Simulation summary

hexagonal CaRh3GaGe [P-6m2, No. 187], neutral calcium vacancy, 36-site supercell, all Δμ = 0 relative to the elemental phases by BLYP (remark: doubtful: it includes the strain energy of another functional's geometry) -> defect formation enthalpy ΔHf 2.9 eV
tetragonal CoPtCu [P4mm, No. 99] by DFT (PBEsol) -> electronic density of states near the Fermi level (within about 0.2 eV) 0.855 states/eV per atom, electron spin polarization in an energy window around EF -43.16 %, modulus of rigidity (Hill average) 81.62 GPa, VRH-averaged elastic modulus E 218.4 GPa, elastic tensor component C11 364.4 GPa, elastic tensor component C12 130.7 GPa
Mg3Ga, (111) thin film, approximately 12 Å thick, with Al on the outermost Ga sites by r2SCAN meta-GGA -> E_vac − EF 3.8 eV
(001)-oriented tetragonal NiSe surface [P4_2/mnm, No. 136], 10.7 Å thin film by HSE06 hybrid DFT -> electronic density of states near the Fermi level (within about 0.2 eV) 0.465 states/eV per atom
cubic MgRhNiIn [F-43m, No. 216], neutral antisite indium on the nickel sublattice, supercell of 32 atoms by HSE06 hybrid DFT -> electronic density of states near the Fermi level (within about 0.4 eV) 0.368 states/eV per atom
HgZn3Te4 [Cm] by Stillinger-Weber (force field) -> lowest optical phonon frequency at Γ (imaginary shown as negative) 47.70 1/cm
Al2SiSe [I-42d] by HSE06 hybrid DFT -> modulus of rigidity (Hill average) 35.85 GPa, VRH-averaged elastic modulus E 90.97 GPa, elastic tensor component C11 96.65 GPa, elastic tensor component C12 51.59 GPa, elastic tensor component C13 47.67 GPa, elastic tensor component C33 102.8 GPa
(110)-oriented cubic LiMoOsAl surface [F-43m, No. 216], 8.5 Å thin film by r2SCAN+SOC -> E_vac − EF 4.0 eV
CoPdNi3 [R3m], (11-20) surface, 6.3 Å film by EAM (force field) -> E_surf 1.9 J m⁻²
monoclinic In8PAs3Sb4 [Pm, No. 6], neutral antimony vacancy (site 4 of 4), 32-site supercell, all Δμ = 0 relative to the elemental phases by r2SCAN+D3(BJ)-ATM -> defect formation enthalpy ΔHf 2.5 eV
monoclinic Ta3NbPt4Si4 [Pm, No. 6] by PET-OMat-S (machine-learned potential) -> isotropic aggregate VS 2.485 km s⁻¹, Debye temperature from elastic constants 333.9 K
TiNi4P2 [P42/mnm], (001) surface, 3.5 Å film by r2SCAN meta-GGA -> calculated band-gap energy 0.0 eV
trigonal Ti2MoC2Si [P3m1, No. 156] by r2SCAN meta-GGA -> electronic density of states near the Fermi level (within about 0.4 eV) 0.393 states/eV per atom
monoclinic LaNbO4 [P2/c, No. 13], neutral interstitial copper, 24-site supercell, all Δμ = 0 relative to the elemental phases by DFT (PBEsol) -> defect formation enthalpy ΔHf 3.3 eV
monoclinic HfZr2Se3S3 [Cm, No. 8] by HSE06+D3(BJ) -> calculated band-gap energy 1.3 eV
monoclinic NaZr3O6 [Cm, No. 8] by DFT (PBEsol) -> volume per atom 13 Å3/atom